{"compound": "Na2Li2Ru7Ga2Al6", "space_group": "I4/mmm", "method": "r²SCAN+rVV10", "volume [Å3/atom]": 15.4}
{"compound": "NiAl₆TiO₁₂", "space_group": "#148", "method": "DFT (r2SCAN)", "bulk modulus B [GPa]": 242}
{"compound": "RbHf₂N₃", "space_group": "#164", "method": "DFT (PBEsol)", "E_form [eV atom⁻¹]": -1.43}
{"compound": "(2 2 1)-oriented NiIn₄ surface", "space_group": "#64", "system": "ISPIN = 1", "method": "r²SCAN+rVV10", "work function Φ [eV]": 4.16}